| crystal | symmetry | case | theory | total net spin on iron atoms [electrons] | total net spin on oxygen atoms [electrons] | total net spin on titanium atoms [electrons] |
|---|---|---|---|---|---|---|
| rutile titanium dioxide | No. 136 | iron incorporated on the titanium sublattice, charge -1, spin 5/2, about D2h symmetry | r²SCAN on HSE06 geometries | 4.15 | 0.70 | 0.15 |